Formula; Symmetry; Case; Method; Remark; Result
NbMoWSSe5; Cm, No. 8; +3.6% biaxial strain in the (001) plane; HSE06+D3(BJ); -; density of states within about 0.2 eV of the Fermi level 0.174 states/eV per atom
MoRh4; I4/mmm; -; PET-MAD-S 1.6 (machine-learned potential); -; formation energy -0.1 eV per atom
Ti3WRu3Co; P4mm; -; BLYP; doubtful: the run may have ended in a false, metastable or unconverged electronic or spin state; largest spin moment on one atom 0.001 μB
YCrFeCoC; Pmmm, No. 47; -4.5% biaxial strain in the (001) plane, other dimensions held; DFT-PBEsol; -; net magnetic moment 0.3 μB per atom